Sc2PdAu in P4/mmm, tetragonal by HISS (remark: doubtful) -> density of states within about 0.2 eV of the Fermi energy 0.476 states/eV per atom
HfZr2Pt4Sb4 in Fmm2, orthorhombic by r2SCAN -> lattice parameter along the a axis 9.010 Å, lattice constant b 9.011 Å, cell parameter along the c axis 12.53 Å
Sc4Pd2AgIn in R-3m, rhombohedral, H_i^{×}, 32-atom host supercell, chemical potentials taken from the elemental phases by vdW-DF2 (remark: doubtful: it includes the strain energy of another functional's geometry) -> ΔEf 0.32 eV
NiAs-type cobalt monosulfide, (10-10) surface, 5.7 Å slab by r2SCAN -> density of states within about 0.2 eV of the Fermi energy 0.960 states/eV per atom
Sn2GeS3Se3 in P3m1, As substituting for S (site 2 of 3), 1 in 12 by r2SCAN+D3(BJ) -> lattice parameter along the a axis 3.686 Å, cell parameter along the c axis 18.27 Å, ⟨dNN⟩ (dopant site, 3-fold coordination) 2.437 Å, relative change in mean atomic volume 1.210 %
TiNiSb in F-43m, cubic by PBEsol+DMFT -> max. long-lived d moment (PM state) 0.329 Bohr magnetons, largest unscreened (instantaneous) d-shell local moment 1.675 Bohr magnetons
ScRhNi4 in F-43m by HSE06 -> density of states within about 0.4 eV of the Fermi energy 0.631 states/eV per atom, spin polarization ratio near the Fermi energy -61.21 %, maximum local spin moment 0.795 Bohr magnetons
NiGaSn2O6 in R3, rhombohedral by r2SCAN -> computed E_gap 0.00 eV